NbNi6Si in Pm-3m, (111) surface, ISPIN = 1
functional: r2SCAN
surface energy σ: 2.0 J/m^2

Ta24Os5Ir3 in Im-3, (111) surface
functional: PBEsol
surface energy σ: 3.2 J/m^2

CsBeNbSe4 in I-4, (130) surface
functional: r2SCAN
surface energy σ: 0.1 J/m^2

Ca2ZnGeO5 in Pnma, (010) surface
functional: PBEsol
surface energy σ: 0.6 J/m^2

MgCdPN3 in Pna21, (010) surface
functional: r2SCAN
surface energy σ: 1.3 J/m^2

Nb4SiC3 MAX phase, (20-21) surface
functional: r2SCAN
surface energy σ: 2.2 J/m^2

KNbTeO6 in P41, (111) surface
functional: r2SCAN
surface energy σ: 1.0 J/m^2

NaMgSCl in Pnma, (102) surface
functional: r2SCAN
surface energy σ: 0.4 J/m^2

VMnCo3Si in R3m, (12-32) surface
functional: r2SCAN
surface energy σ: 2.4 J/m^2

Ba3Ca3IrGa2 in P-62m, (0001) surface
functional: r2SCAN
surface energy σ: 0.5 J/m^2

Co3Si in P63/mmc, (10-10) surface
functional: r2SCAN
surface energy σ: 1.8 J/m^2

Fe3CoAl4 in P4/mmm, (112) surface
functional: r2SCAN
surface energy σ: 2.1 J/m^2

SrLaGa3O7 in Cmm2, (311) surface
functional: r2SCAN
surface energy σ: 1.1 J/m^2

PtGe3O8 in C2/m, (20-1) surface
functional: r2SCAN
surface energy σ: 1.2 J/m^2

Na4Li3Ba8AgTe8F8 in P-42m, (110) surface
functional: r2SCAN+rVV10
surface energy σ: 0.7 J/m^2

CuGa3O5 in C2/m, (100) surface
functional: r2SCAN+U+rVV10
surface energy σ: 0.8 J/m^2